Calculated properties

compound; space group; system; theory; maximum local magnetic moment at a rigid opening of 0.25 Å [μ_B]; maximum local magnetic moment at a rigid opening of 0.45 Å [μ_B]; maximum local magnetic moment at a rigid opening of 0.53 Å [μ_B]; maximum local magnetic moment at a rigid opening of 0.65 Å [μ_B]; maximum local magnetic moment at a rigid opening of 0.9 Å [μ_B]; maximum local magnetic moment at a rigid opening of 1.4 Å [μ_B]
Si (silicon); Fd-3m; (111) cleavage through a layer of interstitial Fe, 1.95 Fe per nm² or 1 per 4 primitive cells of the plane, neutral cell, cut between atomic planes 2.36 Å apart; r2SCAN; 2.05; 2.16; 2.21; 2.29; 2.48; 2.86